Simulation summary

## F3 Li1 O2 V2 (#9)
r²SCAN+U results
electron DOS effective mass: 9.2 m0
effective conduction band density of states (300 K): 7e+20 cm⁻³
energy difference from the first conduction band to the next with the same spin: 0.10 eV
effective mass (holes): 12 m0
DOS effective mass m*_DOS (holes): 24 m0
N_V (300 K): 2.9e+21 cm⁻³

## K2 Pb2 S2 Te1 (#12)
r²SCAN+rVV10 results
electron DOS effective mass: 0.59 m0
effective conduction band density of states (300 K): 1.1e+19 cm⁻³
energy separation to the next conduction band: 0.45 eV
effective mass (holes): 0.86 m0
DOS effective mass m*_DOS (holes): 2.2 m0
N_V (300 K): 8.1e+19 cm⁻³

## F5 In1 Zn1 (#15)
DFT (r2SCAN) results
electron DOS effective mass: 0.47 m0
effective conduction band density of states (300 K): 8e+18 cm⁻³
energy separation to the next conduction band: 3.18 eV
effective mass (holes): 2.8 m0
DOS effective mass m*_DOS (holes): 4.8 m0
N_V (300 K): 2.7e+20 cm⁻³

## LiBaCl3 (Pm-3m)
DFT (r2SCAN) results
electron DOS effective mass: 0.82 m0
effective conduction band density of states (300 K): 1.9e+19 cm⁻³
energy separation to the next conduction band: 0.00 eV
effective mass (holes): 2.0 m0
DOS effective mass m*_DOS (holes): 7.2 m0
N_V (300 K): 4.9e+20 cm⁻³

## YH3 (P63cm)
DFT (r2SCAN) results
electron DOS effective mass: 0.47 m0
effective conduction band density of states (300 K): 8.1e+18 cm⁻³
energy separation to the next conduction band: 1.22 eV
effective mass (holes): 0.36 m0
DOS effective mass m*_DOS (holes): 0.36 m0
N_V (300 K): 5.5e+18 cm⁻³

## Ce1 Cl4 Na1 (#2)
r²SCAN+U results
electron DOS effective mass: 19 m0
effective conduction band density of states (300 K): 2.2e+21 cm⁻³
energy difference from the first conduction band to the next with the same spin: 0.03 eV
energy of the opposite-spin conduction band minimum above the CBM: 0.86 eV
DOS effective mass m*_DOS (holes): 23 m0
N_V (300 K): 2.7e+21 cm⁻³

## F6 Gd1 In1 (#225)
DFT (r2SCAN) results
electron DOS effective mass: 0.83 m0
effective conduction band density of states (300 K): 1.9e+19 cm⁻³
energy difference from the first conduction band to the next with the same spin: 2.29 eV
energy of the opposite-spin conduction band minimum above the CBM: 0.12 eV
effective mass (holes): 2.7 m0
DOS effective mass m*_DOS (holes): 11 m0

## Bi3 O14 P3 (#5)
DFT (r2SCAN) results
electron DOS effective mass: 15 m0
effective conduction band density of states (300 K): 1.5e+21 cm⁻³
energy difference from the first conduction band to the next with the same spin: 0.14 eV
energy of the opposite-spin conduction band minimum above the CBM: 1.79 eV
DOS effective mass m*_DOS (holes): 16 m0
N_V (300 K): 1.6e+21 cm⁻³